Calculations on the SiOC(CH3)(CHC(CH3)(O)) surface species on (011)-oriented, Si-terminated IrSi (axes chosen so that b < a < c) with rev-vdW-DF2 yield a nearest-neighbour O_ads–Si_surf distance of 1.69 Å, a nearest-neighbour C_ads–Si_surf distance of 1.98 Å, a nearest-neighbour Si_ads–Ir_surf distance of 2.28 Å, a shortest Si_ads–Si_surf distance of 2.83 Å, a longest C–C bond in the adsorbed species of 1.52 Å and a longest C-O bond length in the adsorbate of 1.50 Å.

Calculations on the aqueous cleavage of the Ga-O bond of Ga(OH)2(H2O)-OSn(OH)3 (a cluster model of an oxide of In, Ga, Zn or Sn, such as IGZO or ITO) by water (3 further explicit waters, in pure water, hydrolysis) with r²SCAN-D4/SMD//B3LYP-D4 (remark: this method missed its lab check; the metal has fewer neighbors than in many solids, so may react far more easily than its film; the metal may hold too few waters; ωB97M-V's barriers on metals are below measured ones; forms with a further bridge, which can be much lower, were left out) yield a maximum Gibbs energy rise from the reactants or any minimum to a later transition state at 25 °C of 26.0 kJ/mol and a log₁₀(k_TST/s⁻¹) per bond (pure H₂O, 25 °C) of 8.2.

With r²SCAN with HSE06 band edges, we obtain for a Hf-for-Ca substitution (HfCa) in fluorite calcium fluoride (under the most favourable growth conditions for the dopant, Δμ_Hf = 0 eV and Δμ_Ca = -2.35 eV relative to the elemental phases) (remark: not checked against measurements) a formation energy at the VBM for charge state +2 of -12.03 eV, a formation energy at the VBM for charge state +1 of -5.06 eV, a formation energy at the VBM for charge state 0 of 3.12 eV, a formation energy at the VBM for charge state -1 of 11.42 eV, a formation energy at the VBM for charge state -2 of 20.49 eV and a defect formation energy at mid-gap of -2.59 eV.

With HSE06 hybrid DFT, we obtain for O vacancy in the vicinity of the a-InGaZnO4/a-SiO2 interface (model no. 2) (0.5 Å into the amorphous InGaZnO4 from interface 1, total charge +1, reaction: H in the O vacancy → the vacancy + H on a nearby anion) (remark: one path at one site in one model; not checked against measurements) an E_TS − E_IS of 2.17 eV, a reverse activation energy of 1.57 eV and an energy of reaction (final minus initial state) of 0.60 eV.